Calculations on InGa2AlAs4 [P-4m2] with PBE+D3 yield an average volume per atom of 24.6 Å³/atom.